First-principles data

r²SCAN run on Ba6PdAg5 (Cmmm) finished: cell parameter a = 5.701 Å, unit-cell edge length b = 17.06 Å, c = 8.143 Å, mass density = 6.165 g cm⁻³, mean nearest-neighbour distance = 3.451 Å, smallest interatomic separation = 3.416 Å
r²SCAN run on Pd4CuGaAs (P4/mmm), neutral vacancy on the gallium sublattice, calculated in a cell of 28 atoms finished: electronic DOS in a window of about ±0.4 eV centered on the Fermi energy = 0.270 states/eV per atom
HSE03+SOC run on Ag3SeF2 (Immm), (010) surface, 7.7 Å film (remark: doubtful) finished: work function φ = 5.3 eV
r²SCAN run on C15 TiCo2, cobalt-site hafnium, substitution level 1/16 finished: cell parameter a = 6.675 Å, average bond length at the dopant site (6 nearest neighbors) = 2.427 Å, relative variation of the volume per atom = 4.469 %